* TiSi2O6 (#21), -2.4% uniaxial strain along [010]: DFT-LDA cell volume per atom 15.1 Å^3/atom